DFT results

At the PBEsol level, Sr2Ru3O8 (110) (C2/m) (film 5.4 angstroms in thickness) shows a magnetic moment of 0.0 Bohr magnetons per atom. According to r²SCAN, Sr substituting for Ca in CaNi3Al2 (P6/mmm) (1 in 6) has a unit-cell parameter a of 5.267 Å, a c of 3.753 Å, an avg. dopant–NN distance (18 neighbors) of 3.201 Å and a change in average atomic volume of 0.976 %. At the r2SCAN+rVV10 level, Fe substituting for Ge in Ti5Ge3 (P63/mcm) (1 in 12) shows a density of states within about 0.4 eV of the Fermi energy of 0.741 states/eV per atom. According to MEAM (force field), Ca3Mg4 (001) (I4/mmm) (film 14.7 angstroms in thickness) has a surface formation energy of 0.5 J m-2.